First-principles data

VO2(M1) (space group P21/c), (001) surface, ending in 2 O over V
functional: r2SCAN
work function Φ: 5.18 eV
experiment: VO2 (P21/c): work function = 4.81 eV

FeB-type hafnium monoboride, (B_Hf + Hf_B) defect complex, charge: 0
functional: r2SCAN
remark: ends as another defect, in which an exchanged atom lies far from the site that it was given
formation energy of a close antisite pair: 8.47 eV

(102) Al4CN2O surface (space group I-42m, #121), Al4CN2O-terminated, with Al4CN2O beneath
functional: r2SCAN
displacement of surface carbon atoms away from the middle of the slab: 0.16 Å
displacement of surface nitrogen atoms away from the middle of the slab: -0.03 Å
displacement of surface oxygen atoms away from the middle of the slab: -0.16 Å

HfGeO4 (space group I41/a), Al on Hf's site
functional: r²SCAN with HSE06 band edges
zero-phonon energy for electron capture at a centre of charge 0: 4.98 eV
relaxation energy for electron capture in charge state 0: 1.13 eV
avg. phonon energy (e⁻ capture at q = 0): 62 meV
classical barrier for electron capture by multiphonon emission at a center of charge 0: 3.26 eV
emission peak energy for radiative electron capture in charge state 0: 3.85 eV
emission FWHM at 300 K for electron capture in charge state 0: 0.68 eV

LaTmO3 (space group Pnma), O vacancy, site 4c at 0.45 0.25 0.62
functional: r²SCAN with HSE06 band edges
remark: further charges may be stable
photoluminescence linewidth at 300 K for recombination of a valence-band hole with the defect in charge state +1: 0.57 eV

cubic Y2O3 (space group Ia-3), interstitial O next to interstitial O
functional: HSE06
total magnetization for charge state q = +2: 2 μB
total magnetization for charge state q = +1: 1 μB
total magnetization for charge state q = 0: 0 μB
total magnetization for charge state q = -2: 0 μB

Ba3(AsO4)2 (space group R-3m), K on Ba's site, site 6c at 0 0 0.21, in the growth that favours it most
functional: r²SCAN with HSE06 band edges
remark: further charges may be stable
defect formation energy E^f for a mid-gap Fermi level: -0.80 eV

zinc-blende InP (space group F-43m), O on P's site next to interstitial H
functional: HSE06
remark: O_P–H_i(0) has rearranged away from the named sites
transition level (2+/0) above Ev: 0.80 eV
transition level (2+/0) below Ec: 0.55 eV

Y5AgTe4 (space group I4/m), (101) surface, ending in Y over Te and Y
functional: r²SCAN+rVV10
work function Φ: 2.93 eV

(1-10) Ge2Na2O7Zr surface (space group P-1, #2), O-terminated, with O and Na beneath
functional: r2SCAN
displacement of surface oxygen atoms away from the middle of the slab: -0.71 Å

Ag2AlGaTe4 (space group I-4, #82), antisite gallium on the silver sublattice (Ga_Ag), Wyckoff site 2a, (x, y, z) = (0, 0, 0), atomic chemical potentials minimizing the defect formation energy
functional: r²SCAN+rVV10 with HSE06 band edges
remark: further charges may be stable
defect formation energy E^f for a mid-gap Fermi level: 1.31 eV

Ba2OTe (space group P4/nmm, #129), nitrogen-for-oxygen substitution (N_O)
functional: r²SCAN+rVV10 with HSE06 band edges
photoluminescence linewidth at 300 K for recombination of a valence-band hole with the defect in charge state -1: 0.40 eV